Simulation summary

Task: estimate the PBEsol result for Sn$_3$STe$_2$ (#139).
Answer: volume 28.7 Å3/atom

Task: estimate the PBE result for HfSnSe4 (P4/mmm) (at 1 GPa).
Answer: volume 24.8 Å3/atom

Task: estimate the PBEsol result for Nb$_2$ZrCN$_2$ (#71).
Answer: volume 11.3 Å3/atom

Q: What does PBEsol give for WSr$_2$O$_4$ (#139) (at p = 6 GPa)?
A: The volume is 13.5 Å3/atom.